Simulation summary

TiSn2O6(2 1 0) surface in Pbcn, orthorhombic by DFT-r2SCAN -> specific surface energy 1.44 J/m²